First-principles data

| Formula | Symmetry | System | Method | Bader charge of O (one atom 1.6 Å from the defect's centre) [e] | Bader charge of O (one atom 1.7 Å from the defect's centre) [e] | Bader charge of O (one atom 2.4 Å from the defect's centre) [e] | Bader charge of O (one atom 2.5 Å from the defect's centre) [e] | Bader charge of O (one atom 2.9 Å from the defect's centre) [e] | Bader charge of O (mean over 2 atoms 3.1 Å from the defect's centre) [e] |
|---|---|---|---|---|---|---|---|---|---|
| monoclinic HfO2 | P21/c | Mg on Hf's site next to interstitial Cu, charge -3 | r²SCAN | -1.31 | -1.32 | -1.32 | -1.39 | -1.35 | -1.37 |